Calculated properties

When the (010) surface of Ta3NbO6 [P-1] is calculated with r²SCAN, the ionization energy is 4.45 eV. We ran r2SCAN+rVV10 on K3BaCoHf4O12 (11-20) [P3m1, #156] and found that its ionization energy is 5.41 eV.